| compound | space group | method | remark | energy relative to the composition-weighted average of CaTiO₃ and MgTiO₃ in their Pnma forms [meV per atom] |
|---|---|---|---|---|
| CaMg3Ti4O12 | Pm | GGA-PBEsol | doubtful: the cell and its end members may not have kept one structure | 14.51 |
| CaMgTi2O6 | Pmn21 | MACE-MPA-0 (machine-learned potential) | doubtful: the cell and its end members may not have kept one structure | 20.57 |
| Ti₄MgCa₃O₁₂ | Pm | WC | doubtful: it includes the strain energy of another functional's geometry | 13.12 |